| Formula | Symmetry | System | Functional | Remark | Ideal strength under uniaxial strain (first maximum of the true stress) [GPa] | Engineering strain at the peak of the tensile stress–strain curve [%] |
|---|---|---|---|---|---|---|
| Al3Sc | Pm-3m | L12 structure, in uniaxial strain normal to (111), lateral lattice held | PBEsol | not checked against measurements | 15.9 | 21 |